Calculated properties

magnesite (magnesium carbonate) [R-3c], neutral Mg monovacancy (VMg), pure-element reservoirs, 40-atom supercell by MACE-MPA-0 (machine-learned potential) → defect formation enthalpy ΔHf 7.7 eV
cubic InAgLi2 [F-43m], neutral Ag-on-Li antisite defect (AgLi) (next to 4 Ag and 4 Li), pure-element reservoirs, 32-atom supercell by PBEsol → defect formation enthalpy ΔHf 0.4 eV
rhombohedral In2Sc2YN5 [R3m], neutral N monovacancy (VN) (next to 6 Sc), pure-element reservoirs, 30-atom supercell by PBEsol (remark: doubtful: it includes the strain energy of another functional's geometry) → defect formation enthalpy ΔHf 3.5 eV
tetragonal lanthanum aluminate [I4/mcm], neutral O self-interstitial (O_i), pure-element reservoirs, 40-atom supercell by SevenNet-0 (machine-learned potential) → defect formation enthalpy ΔHf 2.2 eV
monoclinic Sn5CdS6 [Pm], neutral S-on-Sn antisite defect (SSn) (site 3 of 5), pure-element reservoirs, 24-atom supercell by r2SCAN (remark: doubtful: it includes the strain energy of another functional's geometry) → defect formation enthalpy ΔHf 1.7 eV
orthorhombic MgCd3S2Se2 [Cmm2], neutral Cd monovacancy (VCd) (site 2 of 2), pure-element reservoirs, 32-atom supercell by r2SCAN → defect formation enthalpy ΔHf 4.3 eV
rock-salt ZrN [Fm-3m], neutral Zr vacancy, 32-atom cell, N-rich by r2SCAN → defect formation enthalpy ΔHf -1.1 eV
cubic cadmium fluoride, neutral Cd monovacancy (VCd), 24-atom supercell, Cd-rich conditions by PBE → defect formation enthalpy ΔHf 8.0 eV
cubic AlPtMo6 [Pm-3], neutral Pt monovacancy (VPt), pure-element reservoirs, 32-atom supercell by PBE → defect formation enthalpy ΔHf 4.2 eV
trigonal SnSi2Ge3 [P3m1], neutral Sn-on-Ge antisite defect (SnGe) (next to 1 Si and 3 Sn), pure-element reservoirs, 24-atom supercell by PBE (remark: doubtful: it includes the strain energy of another functional's geometry) → defect formation enthalpy ΔHf 0.9 eV
rhombohedral Bi [R-3m], neutral H interstitial, 32-atom cell, from the pure elements by SevenNet-l3i5 (machine-learned potential) → defect formation enthalpy ΔHf 0.8 eV
monoclinic LiH2N [C2], neutral Li monovacancy (VLi) (4-fold site), pure-element reservoirs, 32-atom supercell by PBE → defect formation enthalpy ΔHf 3.6 eV
cubic rubidium auride [Pm-3m], neutral Rb self-interstitial (Rb_i), 32-atom supercell, Rb-rich conditions by PBEsol → defect formation enthalpy ΔHf 0.0 eV
rhombohedral HgLiP [R3m], neutral Li monovacancy (VLi), +3% biaxial (111) strain, 24-atom supercell, elemental reference states by PBE (remark: doubtful) → defect formation enthalpy ΔHf 1.6 eV
antifluorite potassium telluride, neutral K monovacancy (VK), 24-atom supercell, K-rich conditions by PET-OMat-S (machine-learned potential) → defect formation enthalpy ΔHf 2.0 eV
ZrSi5N8 [I-4], neutral N interstitial, 28-atom cell, from the pure elements by SevenNet-l3i5 (machine-learned potential) → defect formation enthalpy ΔHf 2.3 eV